According to DFT-LDA, the (100) Zr₃InC surface (space group C2/m, monoclinic) (9.7-Å-thick slab) has an electronic density of states near the Fermi level (within about 0.2 eV) of 0.855 states/eV per atom.
According to HSE06 hybrid DFT, a (111)-oriented film of La₆CSb₂ (approximately 12 Å thick, indexed in the ordered unit cell, with Gd on the outermost La sites) has an electronic density of states near the Fermi level (within about 0.2 eV) of 0.530 states/eV per atom, a spin polarization around the Fermi energy of 18.65 % and a largest atomic spin magnetic moment of 7.064 Bohr magnetons.
According to TM, SrMg₂Zn₂ (space group I4/mmm, tetragonal) has an electronic density of states near the Fermi level (within about 0.2 eV) of 0.611 states/eV per atom.
At the r2SCAN meta-GGA level, a (101̄0)-oriented film of Ti₂NiAl₃ (approximately 9 Å thick, indexed in the ordered unit cell, with Pt on the outermost Al sites) shows an electronic density of states near the Fermi level (within about 0.2 eV) of 0.571 states/eV per atom, a spin polarization around the Fermi energy of -7.80 % and a largest atomic spin magnetic moment of 0.981 Bohr magnetons.
At the HSE06 hybrid DFT level, the (100) LaTi₂Ga₄ surface (space group I4/mmm, tetragonal) (3.4-Å-thick slab) shows an electronic density of states near the Fermi level (within about 0.2 eV) of 1.227 states/eV per atom.
At the r2SCAN meta-GGA level, the (010) Sc₂Ni₂Zn surface (space group Immm, orthorhombic) (7.7-Å-thick slab) shows an electronic density of states near the Fermi level (within about 0.2 eV) of 0.888 states/eV per atom.
According to TASK, a (101)-oriented film of LaYAu₄ (thickness ≈ 10 Å, Ag substituted for the outermost Au) has an electronic density of states near the Fermi level (within about 0.2 eV) of 0.484 states/eV per atom.
At the r2SCAN-L level, the (001) surface of Pd8AuIn2 (space group C2/m) (18.1 Å film) shows an electronic density of states near the Fermi level (within about 0.2 eV) of 0.564 states/eV per atom.
According to rMS-RPBEl, the (010) Ti₃Ru surface (space group Immm, orthorhombic) (4.4-Å-thick slab) has an electronic density of states near the Fermi level (within about 0.2 eV) of 1.577 states/eV per atom.
According to vdW-DF-cx, La₃Pd₂Sn₄ (space group C2/m, monoclinic) has an electronic density of states near the Fermi level (within about 0.2 eV) of 0.567 states/eV per atom.
According to N12, the (0001) PtAg surface (space group P3̄m1, trigonal) (9.5-Å-thick slab) has an electronic density of states near the Fermi level (within about 0.2 eV) of 0.794 states/eV per atom.
At the DFT (PBEsol) level, the (11-20) surface of TiNb3C2As2 (space group P3m1) (4.9 Å film) shows an electronic density of states near the Fermi level (within about 0.2 eV) of 0.558 states/eV per atom.
At the PBEsol+SOC level, CrFeSb₄ (space group P2/m, monoclinic) shows an electronic density of states near the Fermi level (within about 0.2 eV) of 0.562 states/eV per atom, a largest atomic spin magnetic moment of 2.881 Bohr magnetons and a largest absolute orbital contribution to an atom's magnetic moment of 0.026 Bohr magnetons.
At the HSE06 hybrid DFT level, the (101̄1) Ta₂NbIn₂Se₆ surface (space group R32, rhombohedral) (15.2-Å-thick slab) shows an electronic density of states near the Fermi level (within about 0.2 eV) of 0.186 states/eV per atom.
At the BLYP level, the (100) Sr₂Au₂Sb surface (space group Immm, orthorhombic) (11.4-Å-thick slab) shows an electronic density of states near the Fermi level (within about 0.2 eV) of 0.307 states/eV per atom.
According to r2SCAN meta-GGA, Zr₆ZnSb₂ (space group P6̄2m, hexagonal) has an electronic density of states near the Fermi level (within about 0.2 eV) of 0.542 states/eV per atom.
According to DFT-LDA, the (110) V₂In surface (space group I4/mmm, tetragonal) (6.7-Å-thick slab) has an electronic density of states near the Fermi level (within about 0.2 eV) of 1.325 states/eV per atom.
According to N12, a nanosheet of HfTiSSe₃ (space group Pm, monoclinic) (3 monolayers) has an electronic density of states near the Fermi level (within about 0.2 eV) of 0.152 states/eV per atom.
According to HSE06 hybrid DFT, the (001) ScZr₂Co surface (space group Pnma, orthorhombic) (8.5-Å-thick slab) has an electronic density of states near the Fermi level (within about 0.2 eV) of 0.905 states/eV per atom.
At the DFT (PBEsol) level, a (100)-oriented film of CuBiO₃ (slab thickness of about 10 Å, surface indexed in the ordered cell) shows an electronic density of states near the Fermi level (within about 0.2 eV) of 0.483 states/eV per atom.
According to HSE06 hybrid DFT, TaW2Mo (space group F-43m) has an electronic density of states near the Fermi level (within about 0.2 eV) of 0.345 states/eV per atom and a Fermi-surface average of v_F of 8.931 10⁵ m/s.
At the DFT (PBEsol) level, the (010) Co₆Ni₃Cu surface (space group Amm2, orthorhombic) (12.3-Å-thick slab) shows an electronic density of states near the Fermi level (within about 0.2 eV) of 1.153 states/eV per atom, a spin polarization around the Fermi energy of -72.28 % and a largest atomic spin magnetic moment of 1.935 Bohr magnetons.
According to DFT-LDA, a (100)-oriented film of Ta₄Rh₅ (around 8 Å thick, {110} surface in the parent cubic setting) has an electronic density of states near the Fermi level (within about 0.2 eV) of 0.873 states/eV per atom.
According to HSE06 hybrid DFT, a (101̄0)-oriented film of BaSr (thickness: approx. 11 Å) has an electronic density of states near the Fermi level (within about 0.2 eV) of 1.257 states/eV per atom.
At the DFT (PBEsol) level, the (010) TiSiGe surface (space group Fdd2, orthorhombic) (6.5-Å-thick slab) shows an electronic density of states near the Fermi level (within about 0.2 eV) of 1.020 states/eV per atom.
At the rVV10 level, CaRh₂GeP (space group I4mm, tetragonal) shows an electronic density of states near the Fermi level (within about 0.2 eV) of 0.531 states/eV per atom.
At the r2SCAN meta-GGA level, the (010) W₆Mo surface (space group Fmmm, orthorhombic) (8.9-Å-thick slab) (remark: doubtful) shows an electronic density of states near the Fermi level (within about 0.2 eV) of 0.741 states/eV per atom.
According to HISS, Ba₂CaBiO₆ (space group R3̄, rhombohedral) has an electronic density of states near the Fermi level (within about 0.2 eV) of 0.678 states/eV per atom.
According to HSE06 hybrid DFT, a (112̄0)-oriented film of LaNiSi₂ (approximately 8 Å thick, indexed in the ordered unit cell, with Y on the outermost La sites) has an electronic density of states near the Fermi level (within about 0.2 eV) of 0.294 states/eV per atom.
At the r2SCAN meta-GGA level, the (001) Ca₂W₂N₅ surface (space group C2/m, monoclinic) (17.1-Å-thick slab) shows an electronic density of states near the Fermi level (within about 0.2 eV) of 0.272 states/eV per atom.
At the SG4 level, NiSn (space group P6/mmm, hexagonal) shows an electronic density of states near the Fermi level (within about 0.2 eV) of 0.618 states/eV per atom.
At the SOGGA level, the (100) Sc₆GeTe₅ surface (space group C2/m, monoclinic) (10.0-Å-thick slab) shows an electronic density of states near the Fermi level (within about 0.2 eV) of 0.695 states/eV per atom.